MgCdS2 (space group P-4m2, no. 115) ((001) biaxial strain, ε = -1.2%) was studied in BLYP, where its E(ε) − E(0) equals 1.390 meV atom⁻¹ and its average in-plane stress (σxx + σyy)/2 (tensile > 0) equals -0.658 GPa.

Within r2SCAN, SrSn4Se5 (space group Immm, no. 71) (uniaxial [010] strain of -3%) is found to have an E(ε) − E(0) of 11.34 meV atom⁻¹ and a stress along the uniaxial loading direction (positive for tension) of -4.551 GPa.

Within MS0, chalcopyrite AgGaS2 ((001) biaxial strain, ε = -4.5%) is found to have an E(ε) − E(0) of 19.33 meV atom⁻¹ and an average in-plane stress (σxx + σyy)/2 (tensile > 0) of -3.566 GPa.

Within PBEsol, Rb4KH5 (space group R-3m, no. 166) ((0001) biaxial strain, ε = -3%) is found to have an E(ε) − E(0) of 3.914 meV atom⁻¹ and an average in-plane stress (σxx + σyy)/2 (tensile > 0) of -0.863 GPa.

Within r2SCAN+rVV10, Pb5SnS4Se2 (space group P-3m1, no. 164) (+2.4% (11-20) biaxial strain, out-of-plane dimension fixed) is found to have an E(ε) − E(0) of 12.40 meV atom⁻¹ and an average in-plane stress (σxx + σyy)/2 (tensile > 0) of 2.925 GPa.

PdPbF6 (space group R-3, no. 148) (+2% (0001) biaxial strain, out-of-plane dimension fixed) was studied in r2SCAN, where its E(ε) − E(0) equals 1.150 meV atom⁻¹ and its average in-plane stress (σxx + σyy)/2 (tensile > 0) equals 0.536 GPa.

Within LDA, Mg2Sn2Se3Te (space group Cm, no. 8) ((100) biaxial strain, ε = -3%) is found to have an E(ε) − E(0) of 12.34 meV atom⁻¹ and an average in-plane stress (σxx + σyy)/2 (tensile > 0) of -2.772 GPa.

Within r2SCAN, In3AlO6 (space group P-6m2, no. 187) (uniaxial [11-20] strain of +1.6%) is found to have an E(ε) − E(0) of 1.387 meV atom⁻¹ and a stress along the uniaxial loading direction (positive for tension) of 2.386 GPa.

3R β-CuCNS (uniaxial [11-20] strain of +1%) was studied in optPBE-vdW, where its E(ε) − E(0) equals 0.141 meV atom⁻¹ and its stress along the uniaxial loading direction (positive for tension) equals 0.318 GPa.

beta-InSe (uniaxial [11-20] strain of -1%) was studied in r2SCAN+D3(BJ), where its E(ε) − E(0) equals 0.570 meV atom⁻¹ and its stress along the uniaxial loading direction (positive for tension) equals -0.619 GPa.

Within LAK, BaTeSe2 (space group P4mm) (-1% biaxial strain in the (001) plane) is found to have an E(ε) − E(0) of 2.825 meV atom⁻¹ and an average in-plane stress (σxx + σyy)/2 (tensile > 0) of -1.408 GPa.

CdZn2HgSeTe3 (space group Cm) (-1% biaxial strain in the (001) plane) was studied in PET-OMAD-S+D3(BJ) (machine-learned potential), where its E(ε) − E(0) equals 0.826 meV atom⁻¹ and its average in-plane stress (σxx + σyy)/2 (tensile > 0) equals -0.474 GPa.

Within PBEsol, beta-Cu2HgI4 (space group I-42m) (+3% uniaxial strain along [001]) is found to have an E(ε) − E(0) of 1.401 meV atom⁻¹ and a stress along the uniaxial loading direction (positive for tension) of 0.477 GPa.

rock-salt VC (space group Fm-3m) (+2.25% shear strain between [110] and [001]) was studied in GFN1-xTB (tight binding), where its E(ε) − E(0) equals 1.379 meV atom⁻¹ and its shear stress σs equals 2.204 GPa.

Cd2Mg2SeTe3 (space group P3m1, no. 156) (+4.5% shear, axes [1-100] and [11-20]) was studied in r2SCAN, where its E(ε) − E(0) equals 2.844 meV atom⁻¹ and its shear stress σs equals 0.620 GPa.

Within HISS, Ga2AlPSb2 (space group P3m1) (-1% biaxial strain in the (10-10) plane) is found to have an E(ε) − E(0) of 2.377 meV atom⁻¹ and an average in-plane stress (σxx + σyy)/2 (tensile > 0) of -1.501 GPa.

Within BEEF-vdW, Ba2HfZrO6 (space group Fm-3m, no. 225) ((001) biaxial strain, ε = -3%) is found to have an E(ε) − E(0) of 31.87 meV atom⁻¹ and an average in-plane stress (σxx + σyy)/2 (tensile > 0) of -11.83 GPa.

Ba2AuP (space group Fm-3m, no. 225) (+1.5% (111) biaxial strain, out-of-plane dimension fixed) was studied in r2SCAN, where its E(ε) − E(0) equals 3.870 meV atom⁻¹ and its average in-plane stress (σxx + σyy)/2 (tensile > 0) equals 1.299 GPa.

Zn2SnSiN4 (space group I-4, no. 82) ((001) biaxial strain, ε = +2%) was studied in LDA, where its E(ε) − E(0) equals 6.426 meV atom⁻¹ and its average in-plane stress (σxx + σyy)/2 (tensile > 0) equals 4.411 GPa.

Within rigid-ion Morse (force field), spinel Mg2GeO4 (uniaxial [001] strain of -1.5%) is found to have an E(ε) − E(0) of 1.278 meV atom⁻¹ and a stress along the uniaxial loading direction (positive for tension) of -2.620 GPa.

Ga2AlP3 (space group I-4m2) (+1% biaxial strain in the (001) plane) was studied in PET-OMat-S (machine-learned potential), where its E(ε) − E(0) equals 1.642 meV atom⁻¹ and its average in-plane stress (σxx + σyy)/2 (tensile > 0) equals 1.246 GPa.

Within r2SCAN, Fe2CrCSn (space group P4/mmm, no. 123) (uniaxial [001] strain of +3%) (remark: doubtful) is found to have an E(ε) − E(0) of 7.624 meV atom⁻¹.

Al6P3AsSb2 (space group P3m1, no. 156) (uniaxial [0001] strain of -0.5%) was studied in revTPSS, where its E(ε) − E(0) equals 0.257 meV atom⁻¹ and its stress along the uniaxial loading direction (positive for tension) equals -0.664 GPa.

ScIn2GaN4 (space group C2/m, no. 12) ((010) biaxial strain, ε = +3%) was studied in PBEsol, where its E(ε) − E(0) equals 23.19 meV atom⁻¹ and its average in-plane stress (σxx + σyy)/2 (tensile > 0) equals 10.26 GPa.

PtPdSe4 (space group P21/c, no. 14) (+4.5% (001) biaxial strain, out-of-plane dimension fixed) was studied in optB88-vdW, where its E(ε) − E(0) equals 48.16 meV atom⁻¹ and its average in-plane stress (σxx + σyy)/2 (tensile > 0) equals 6.741 GPa.

Sr2CaIn3Bi6 (space group C2/m, no. 12) (+1.5% shear, axes [001] and [010]) was studied in PET-OMat-S (machine-learned potential), where its E(ε) − E(0) equals 0.269 meV atom⁻¹ and its shear stress σs equals 0.178 GPa.

Within PET-OMat-S (machine-learned potential), Ni2SiO4 (space group Fd-3m, no. 227) ((111) biaxial strain, ε = -1.5%) is found to have an E(ε) − E(0) of 5.110 meV atom⁻¹ and an average in-plane stress (σxx + σyy)/2 (tensile > 0) of -5.732 GPa.

full-Heusler Co2MnGa (uniaxial [110] strain of +0.8%) was studied in HSE06 (remark: doubtful), where its E(ε) − E(0) equals 0.387 meV atom⁻¹ and its stress along the uniaxial loading direction (positive for tension) equals 1.393 GPa.

FrBiBr6 (space group R-3, no. 148) ((11-20) biaxial strain, ε = +2.25%) was studied in mBEEF, where its E(ε) − E(0) equals 1.296 meV atom⁻¹ and its average in-plane stress (σxx + σyy)/2 (tensile > 0) equals 0.321 GPa.

Within r2SCAN, InAl2NP2 (space group Imm2, no. 44) ((001) biaxial strain, ε = +3%) is found to have an E(ε) − E(0) of 13.24 meV atom⁻¹ and an average in-plane stress (σxx + σyy)/2 (tensile > 0) of 3.803 GPa.

Pd3Cu5 (space group Cmmm) (+0.8% uniaxial strain along [001]) was studied in HSE06, where its E(ε) − E(0) equals -0.130 meV atom⁻¹ and its stress along the uniaxial loading direction (positive for tension) equals -0.661 GPa.

Within LDA, Rb2MgGeTe4 (space group I-42m) (+1.6% biaxial strain in the (100) plane) is found to have an E(ε) − E(0) of 2.479 meV atom⁻¹ and an average in-plane stress (σxx + σyy)/2 (tensile > 0) of 0.741 GPa.